First-principles data

At the r2SCAN+rVV10//rev-vdW-DF2 level, the CH(CH₂CH₃)CH₂CH₂CH₂CH₂ ring adsorbed on Rh(100) (remark: the same calculation in rev-vdW-DF2 missed its lab check) shows an energy of adsorption (negative = exothermic) of -1.12 eV and an energy of formation from CH₄(g) and H₂(g) of 4.15 eV.

At the optB88-vdW//rev-vdW-DF2 level, Al(CH₃)₃ adsorbed at Al/Ni-terminated NiAl(110) with 1.2 nm⁻² of pre-adsorbed dmap (1.64 nm² cell, dmap: 1-dimethylamino-2-propoxide) (remark: the same calculation in rev-vdW-DF2 missed its lab check on clean surfaces; the layer rearranges into a lower form than its reference; the search may have missed a lower arrangement of the layer) shows an energy of adsorption (negative = exothermic) of -1.14 eV.

According to RPBE//rev-vdW-DF2, RuOF₄ on Si-precovered Ru(0001) (11.8 Si/nm²) (1.02 nm² cell) (remark: the same calculation in rev-vdW-DF2 missed its lab check on clean surfaces; the surface itself rearranges; an adsorbed state may be short-lived; it may split as it lands; the layer has a lower arrangement that the search missed) has an energy of adsorption (negative = exothermic) of -5.79 eV and an adsorption energy penalty vs. the clean surface (positive = weaker binding) of -2.81 eV.